## dried a-SiO2 slab with a free OH coverage of 1.4 nm⁻² and strained Si exposed at the surface, reacted GaMe3 (split into C2H6Ga (on O) and CH3 (on Si)), areal coverage of 0.69 per square nanometer
r²SCAN on r²SCAN+rVV10 geometries results
remark: one small patch, and a learned potential made the glass; the surface is metastable, as it has a lower form; other products may be lower
change in vacuum level on adsorption (after minus before): -0.61 eV